According to r2SCAN, InPd$_6$Y in P4/mmm has a real part ε$_1$ of the complex permittivity for 633 nm light of 6.1 and an imaginary part of the relative permittivity at 633 nm of 25.
At the r2SCAN level, LaPd2Zn10 in Fmmm shows a real part ε$_1$ of the complex permittivity for 633 nm light of -11 and an imaginary part of the relative permittivity at 633 nm of 15.
According to r2SCAN, Ag2Au3Ga2 in C2/m has a real part ε$_1$ of the complex permittivity for 633 nm light of -20 and an imaginary part of the relative permittivity at 633 nm of 19.
At the r2SCAN level, BHfRhRu$_2$ in P4/mmm shows a real part ε$_1$ of the complex permittivity for 633 nm light of 14 and an imaginary part of the relative permittivity at 633 nm of 16.
According to r2SCAN, Au$_2$NbPd in P4/mmm has a real part ε$_1$ of the complex permittivity for 633 nm light of -11 and an imaginary part of the relative permittivity at 633 nm of 21.
According to r2SCAN, Pt$_4$Y$_2$Zn$_3$ in Cmce has a real part ε$_1$ of the complex permittivity for 633 nm light of -0.15 and an imaginary part of the relative permittivity at 633 nm of 17.
At the r2SCAN level, Mg$_6$Zn$_7$ in R$\bar{3}$m shows a real part ε$_1$ of the complex permittivity for 633 nm light of -35 and an imaginary part of the relative permittivity at 633 nm of 26.
At the r2SCAN+U level, NiO$_6$RuSr$_2$ in Fm$\bar{3}$m shows a real part ε$_1$ of the complex permittivity for 633 nm light of 11 and an imaginary part of the relative permittivity at 633 nm of 3.4.
At the r2SCAN level, Pt$_2$ScSi in Cmcm shows a real part ε$_1$ of the complex permittivity for 633 nm light of 17 and an imaginary part of the relative permittivity at 633 nm of 19.
At the r2SCAN level, Ge$_4$In$_4$Sr$_3$ in Immm shows a real part ε$_1$ of the complex permittivity for 633 nm light of -2.8 and an imaginary part of the relative permittivity at 633 nm of 24.
At the r2SCAN level, IrLa$_2$Pt$_3$Sn$_4$ in P$\bar{4}$m2 shows a real part ε$_1$ of the complex permittivity for 633 nm light of -0.17 and an imaginary part of the relative permittivity at 633 nm of 15.
According to r2SCAN, Pd$_5$Sn$_4$Sr$_2$ in Fmmm has a real part ε$_1$ of the complex permittivity for 633 nm light of -2.6 and an imaginary part of the relative permittivity at 633 nm of 11.
At the r2SCAN level, Sb$_2$SiTa$_4$ in I4/mcm shows a real part ε$_1$ of the complex permittivity for 633 nm light of 7.0 and an imaginary part of the relative permittivity at 633 nm of 25.
According to r2SCAN, Cu$_3$ScY in Cmcm has a real part ε$_1$ of the complex permittivity for 633 nm light of -12 and an imaginary part of the relative permittivity at 633 nm of 9.3.
According to r2SCAN, Hf$_4$Rh$_3$Ru in P4/mmm has a real part ε$_1$ of the complex permittivity for 633 nm light of -1.9 and an imaginary part of the relative permittivity at 633 nm of 11.
According to r2SCAN, FLiNb$_2$O$_6$Yb in I$\bar{4}$m2 has a real part ε$_1$ of the complex permittivity for 633 nm light of 3.4 and an imaginary part of the relative permittivity at 633 nm of 0.39.
At the r2SCAN level, SeSiU in I4/mmm shows a real part ε$_1$ of the complex permittivity for 633 nm light of 5.9 and an imaginary part of the relative permittivity at 633 nm of 13.
According to r2SCAN, Au$_2$Cu$_3$Si in Cm has a real part ε$_1$ of the complex permittivity for 633 nm light of -12 and an imaginary part of the relative permittivity at 633 nm of 16.
At the r2SCAN level, BaPd$_2$Si in Pnma shows a real part ε$_1$ of the complex permittivity for 633 nm light of -2.5 and an imaginary part of the relative permittivity at 633 nm of 15.
At the r2SCAN level, ordered Mg$_{0.5}$Hg$_{0.5}$ in Pm$\bar{3}$m shows a real part ε$_1$ of the complex permittivity for 633 nm light of -27 and an imaginary part of the relative permittivity at 633 nm of 6.3.
At the r2SCAN level, CGeMn$_3$ in Pm$\bar{3}$m shows a real part ε$_1$ of the complex permittivity for 633 nm light of 3.3 and an imaginary part of the relative permittivity at 633 nm of 19.
According to r2SCAN, RhRuSc$_4$ in P4/mmm has a real part ε$_1$ of the complex permittivity for 633 nm light of -0.50 and an imaginary part of the relative permittivity at 633 nm of 13.
At the r2SCAN level, MgPd$_4$Sn$_2$ in R$\bar{3}$m shows a real part ε$_1$ of the complex permittivity for 633 nm light of -7.7 and an imaginary part of the relative permittivity at 633 nm of 4.5.
According to r2SCAN, Cu15Ga4Si in P4/mmm has a real part ε$_1$ of the complex permittivity for 633 nm light of -12 and an imaginary part of the relative permittivity at 633 nm of 12.
At the r2SCAN level, IrNb$_2$Ru$_5$ in Pbam shows a real part ε$_1$ of the complex permittivity for 633 nm light of 3.0 and an imaginary part of the relative permittivity at 633 nm of 30.
At the r2SCAN level, MoNbW$_2$ in F$\bar{4}$3m shows a real part ε$_1$ of the complex permittivity for 633 nm light of -3.8 and an imaginary part of the relative permittivity at 633 nm of 22.
At the r2SCAN level, Ca2Pd3PtGa4 in P-4m2 shows a real part ε$_1$ of the complex permittivity for 633 nm light of -15 and an imaginary part of the relative permittivity at 633 nm of 13.
At the r2SCAN level, Al$_4$Co$_3$Pd in P4/mmm shows a real part ε$_1$ of the complex permittivity for 633 nm light of 0.81 and an imaginary part of the relative permittivity at 633 nm of 13.
At the r2SCAN level, AgPd$_6$Ti in P4/mmm shows a real part ε$_1$ of the complex permittivity for 633 nm light of -5.5 and an imaginary part of the relative permittivity at 633 nm of 40.
According to r2SCAN, BaPdSi$_3$ in I4mm has a real part ε$_1$ of the complex permittivity for 633 nm light of 1.4 and an imaginary part of the relative permittivity at 633 nm of 12.
At the r2SCAN level, AuGa$_2$Rh$_2$ in P4/mbm shows a real part ε$_1$ of the complex permittivity for 633 nm light of -6.8 and an imaginary part of the relative permittivity at 633 nm of 13.
At the r2SCAN level, Al$_3$Au$_2$NiScZr$_2$ in Amm2 shows a real part ε$_1$ of the complex permittivity for 633 nm light of 1.9 and an imaginary part of the relative permittivity at 633 nm of 22.